Q: What does PBEsol give for intermetallic Sc₄HfTiIn₆ (I4/mmm) ((001) plane strained biaxially by +2.25%, remaining dimensions unchanged) (remark: doubtful: two programs disagree under PBEsol)?
A: The magnetic moment per atom is 0.13 μB/atom.

Task: estimate the r2SCAN result for intermetallic Zr₈TaW (P1̄).
Answer: speed of sound (shear waves, polycrystal) 2.021 km s⁻¹ and Debye temperature (elastic) 241.7 K